NaO (Immm), (010) surface, 9.7 Å film by HISS => ionization potential 5.41 eV
Si6C5Ge (#115), neutral carbon on the silicon site (C_Si) (site 1 of 3), 48-atom simulation cell by OFR2 (remark: doubtful: the cells may differ in a second way, such as a distortion that only some of them made, so their differences needn't come from the stated change) => average DOS within approximately ±0.4 eV of the Fermi level 0.096 states/eV per atom
Pt4Ag5 (I4/mmm) by optB88-vdW => average DOS within approximately ±0.4 eV of the Fermi level 0.688 states/eV per atom
AlCuIrTi (#216), neutral copper on the aluminum site (Cu_Al), 32-atom supercell, elemental reference states by HSE06 (remark: doubtful: it includes the strain energy of another functional's geometry) => defect formation energy 1.83 eV
NbCoAl (Amm2) by r2SCAN => cell length a 7.908 angstrom, b lattice parameter 4.996 angstrom, unit-cell edge length c 8.424 angstrom
CdPb2S3(001) surface (#63), 11.7 Å thick by r2SCAN => electron affinity (EA) 3.19 eV
Zn4MoZr (#216), neutral zinc on the zirconium site (Zn_Zr), 24-atom simulation cell by r2SCAN+SOC => average DOS within approximately ±0.4 eV of the Fermi level 0.648 states/eV per atom
SrAgZn2In (C2), Au substituting for Ag, 1 in 5 by r2SCAN+SOC (remark: doubtful: it includes the strain energy of another functional's geometry) => ΔE_sub -0.94 eV
In4Na4AsP3 (#1) by LDA => electron effective mass 0.11 m_0
Al2HfSc4 (#166) by r2SCAN => mean atomic volume 21.4 Å³ per atom
TlAu3O6 (C2/m), Pb substituting for Au (site 2 of 2), 1 in 9 by r2SCAN+rVV10 => computed largest gap near E_F 0.273 eV, computed energy of the lowest unoccupied state relative to the highest occupied state 0.273 eV
Mo5S7SeTe2 (#8), free-standing 2D crystal, 1 layer thick by rVV10 => cleaving energy 0.45 J m⁻²
Ga2Zn2YSr(11-20) surface (#164), 6.7 Å thick by r2SCAN+SOC => average DOS within approximately ±0.2 eV of the Fermi level 0.784 states/eV per atom
Nb3TaHf4N8 (#6), neutral tantalum on the niobium site (Ta_Nb) (site 3 of 3), 32-atom supercell, elemental reference states by HSE06 (remark: doubtful: it includes the strain energy of another functional's geometry) => defect formation energy 0.12 eV
Na3Ba3AsSb2 (P-62m) by r2SCAN => mean atomic volume 34.0 Å³ per atom
GaInCu2Se2Te2 (#5), arsenic incorporated on the tellurium sublattice (As_Te), As doping level: 25% by HSE06 => computed largest gap near E_F 0.594 eV, computed energy of the lowest unoccupied state relative to the highest occupied state 0.000 eV
Si3CGe2 (#8), neutral germanium self-interstitial (Ge_i), 36-atom simulation cell by GFN1-xTB (tight binding) => average DOS within approximately ±0.4 eV of the Fermi level 0.098 states/eV per atom
Pt3TaCa2Si4 (#115), neutral vacant silicon site (Va_Si) (site 2 of 3), 40-atom simulation cell by HSE06 => average DOS within approximately ±0.4 eV of the Fermi level 0.361 states/eV per atom
SrMgAu2Ge2 (P-3m1), (11-20) surface, 8.9 Å film by PET-MAD-S 1.6 (machine-learned potential) => surface energy σ 0.79 J m⁻²
In2Se5(100) surface (#87), 3.6 Å thick by r2SCAN => surface energy σ 0.40 J m⁻²
orthorhombic CuGeO3 (#51) by LDA (remark: not the ground state; doubtful: the moment doesn't fit the electron count, so bands are partly filled on this k-mesh) => maximum local spin moment 0.173 μ_B
Sc6Si2Te3Se (#2), neutral vacant tellurium site (Va_Te) (site 2 of 2), 36-atom supercell, elemental reference states by rev-vdW-DF2 (remark: doubtful: it includes the strain energy of another functional's geometry) => defect formation energy 3.63 eV
PtCo2Fe6 (#71) by HSE06 => average DOS within approximately ±0.4 eV of the Fermi level 0.327 states/eV per atom, degree of spin polarisation around E_F -27.58 %, maximum local spin moment 3.204 μ_B
Mn7P4 (P-6m2) by BEEF-vdW => magnetization M 1.41 Bohr magnetons per atom